the product complex of the gas-phase ligand exchange MoF5 + Al(CH3)3 → Mo(CH3)F4 + Al(CH3)2F, doublet by PW6B95-D3(BJ)//ωB97X-D3(BJ) (ωB97X-V for some structures) (remark: not checked against measurements) → relative enthalpy ΔH at 298 K (isolated reactants taken as zero) -237.4 kJ/mol
product complex of the gas-phase ligand exchange Rh(Me-amd)(CO)2 + AlH3 → RhH(CO)2 + AlH2(Me-amd), singlet; Me-amd: N,N'-dimethylacetamidinate by ωB97M-V//ωB97X-D3(BJ) (remark: not checked against measurements) → relative enthalpy ΔH at 298 K (isolated reactants taken as zero) -252.0 kJ/mol
an intermediate of the gas-phase ligand exchange ScCl3 + Al(CH3)3 → Sc(CH3)Cl2 + Al(CH3)2Cl, singlet, with both the old and the new bonds by r²SCAN-D4//ωB97X-D3(BJ) (remark: not checked against measurements) → relative enthalpy ΔH at 298 K (isolated reactants taken as zero) -146.5 kJ/mol
TaF₅···CH₃ pre-reaction complex for gas-phase abstraction leading to TaF₄ + CH₃F, spin multiplicity 2 by PBE0-D3(BJ)//ωB97X-D3(BJ) (remark: not checked against measurements; strong spin-orbit coupling is left out) → relative enthalpy ΔH at 298 K (isolated reactants taken as zero) -24.5 kJ/mol